single N2 molecule on free-standing 1L h-BN with a triangular N-centred four-atom vacancy whose 6 edge atoms are replaced by O, permeation TS by r2SCAN+rVV10 => d(COM–sheet mid-plane) 0.01 angstrom, lateral center-of-mass offset from the defect center 0.01 angstrom, acute angle between the molecule's axis and the sheet's normal 5 degrees, net molecular charge (Bader) -0.01 e, minimum distance between N of the molecule and O of the sheet 2.63 angstrom, N-N bond length in the molecule 1.095 Å